* oxygen vacancy near the a-Y2O3/a-SiO2 interface, 1.3 Å into the amorphous Y2O3 from interface 1, at a site bonded to 4 Y: TASK (remark: one site in one model; not converged with the cell's size; a lower structure may be missing; the same calculation in HSE06 missed its lab check) thermodynamic transition level ε(+2/+1) relative to the valence band maximum of amorphous Y2O3 3.26 eV